Simulation summary

HSE06-D3(BJ)//r2SCAN+rVV10 run on (100)-oriented β-ZrF4 surface, reaction Zr* + 4 F* + 2 Sn(acac)2(g) → Zr vacancy + ZrF2(acac)2(g) + 2 SnF(acac)(g) at a top Zr atom (originally bonded to 6 F), cell area 1.54 nm² (remark: r2SCAN+rVV10 missed its lab check on which materials etch) finished: overall ΔE per removed atom = 2.22 eV
HSE06-D3(BJ)//r2SCAN+rVV10 run on amorphous Al2O3 with 7.2 F per nm², reaction Al* + 3 F* + 2 C2H6(g) → Al vacancy + AlF(C2H5)2(g) + 2 HF(g) at a top Al atom (originally bonded to 2 O and 2 F), 1.11 nm² cell (remark: r2SCAN+rVV10 missed its lab check on which materials etch; one patch of a glass that a learned potential made; the surface is metastable, as it has a lower form) finished: overall ΔE per removed atom = 6.96 eV
HSE06-D3(BJ)//r2SCAN+rVV10 run on solid AlF3 in R-3c, etch reaction AlF3(s) + 2 CH3SH(g) → AlF(SCH3)2(g) + 2 HF(g) (remark: only r2SCAN+rVV10 has a lab check's verdict) finished: overall ΔE per removed atom = 4.43 eV